Simulation summary

Cr(CO)6 adsorbed on α-quartz SiO2(0001) with 9.7 geminal silanols per nm², coverage 0.70 per nm², intact by r2SCAN+rVV10 -> deformation energy of the substrate 0.02 eV, adsorbate distortion energy 0.00 eV, interaction energy between the deformed adsorbate and the deformed surface -0.60 eV, ΔE_c,nl on adsorption (nonlocal dispersion term) -0.36 eV
non-crystalline InGaZnO4 formed by cooling at 3 kelvin per picosecond, In atom (bonded to 6 O at 2.09 to 2.22 Å), defect-free quenched configuration #8 by HSE06 on r2SCAN geometries (remark: such values missed their lab check, which had only other elements; a learned potential made the glass) -> quadrupole coupling constant C_Q of ¹¹⁵In -164 MHz